Computed values

A chlorine substitutional on sulfur (ClS) (next to 4 Ba and 2 La) in rhombohedral La3Ba5S8 [R-3m] (substituted fraction x = 1/16) was studied in HSE06, where its substitution energy E_sub equals 0.87 eV.